Formula	Symmetry	System	experimental value	Method	Remark	Result
rutile titanium dioxide	P4₂/mnm, no. 136	-	smallest direct gap = 3.2 eV (rutile)	mBJ	-	calculated Eg (direct) 2.677 eV
TaW6Mo	P2/m	-	-	DFT-PBEsol	-	formation enthalpy -0.04 eV per atom
ordered In₀.₂₅Al₀.₇₅N	P3m1, no. 156	-	-	DFT (LDA)	-	calculated Eg (direct) 1.487 eV
ordered GaP₀.₂₅As₀.₅Sb₀.₂₅	R3m, no. 160	-	-	GFN1-xTB (tight binding)	-	G_VRH 25.84 GPa; modulus of elasticity (Hill average) 67.61 GPa; C11 95.24 GPa; C12 44.72 GPa; C13 33.73 GPa; C33 114.5 GPa
CsPbBr₂I	Amm2, no. 38	-	-	HSE06@PBE	-	calculated Eg (direct) 1.867 eV
PdAu₅Sn₂	Pmm2, no. 25	-	-	RPBE	-	electronic density of states near the Fermi level (within about 0.2 eV) 0.292 states/eV per atom
ordered In₀.₇₅Ga₀.₂₅Te₀.₅Se₀.₅	P3m1, no. 156	ε = +1% along [11̄00], all other strain components zero	-	DFT-r2SCAN	-	calculated Eg (direct) 0.464 eV
Ag₂PdAl	P3m1, no. 156	under an applied pressure of 2.5 GPa	-	MACE-MPA-0 (machine-learned potential)	-	mean atomic volume 16.4 Å³ per atom
Sb₂Hf₂O₇	Fd3̄m, no. 227	-	-	DFT-r2SCAN	-	calculated band gap Eg 2.57 eV
rutile vanadium dioxide	P4₂/mnm, no. 136	-	VO2 (low-temperature phase, P21/c): highest zone-centre phonon = 710 cm⁻¹ (infrared-active, E perpendicular to a_m, infrared spectroscopy)	DFT-r2SCAN	without LO-TO splitting	highest-frequency Γ mode without LO–TO splitting 646 cm⁻¹
Ca2SnO4	Pbam	-	-	BLYP	doubtful: it includes the strain energy of another functional's geometry	formation enthalpy -2.58 eV per atom
SnSSe	-	freestanding sheet, biaxially strained in plane by +3%	-	revPBE	-	calculated band gap Eg 1.21 eV
CdHgZn2S4	P3m1	+1% biaxial strain in the (10-10) plane	-	SevenNet-l3i5+D3(BJ) (machine-learned potential)	-	lowest q = 0 optical phonon frequency ν_opt (minus sign if imaginary) 29.54 cm⁻¹
ordered Ga₀.₆₂₅Al₀.₃₇₅Se₀.₇₅S₀.₂₅	P3m1, no. 156	under biaxial strain of -1% in the (0001) plane	-	PBE+D3(BJ)	-	reciprocal of the direction-averaged inverse hole effective mass 0.399 m₀; total energy per atom referenced to zero strain 2.016 meV atom⁻¹; mean biaxial stress (tension positive) -1.217 GPa
zirconium tetrabromide	P2/c, no. 13	under biaxial strain of -3% in the (001) plane	-	HSE06@PBE	-	calculated Eg (direct) 4.179 eV
Ni2InSb	Pmma	-	-	DFT (LDA)	-	mean atomic volume 16.4 Å³ per atom